Task: estimate the r²SCAN+rVV10 result for an inhibitor layer of acetone (bound by acetone → C3H5O* + ½ H2) on clean (110) surface of molybdenum (0.7 molecules per nm² in a 1.54 nm² surface cell).
Answer: average C-Mo bond length to the surface 2.44 Å, average O-Mo bond length to the surface 2.15 Å, mean charge of a molecule's largest adsorbed fragment from Bader analysis -1.06 e and change in cell dipole moment relative to the uninhibited surface, positive with the positive end outward 0.31 e Å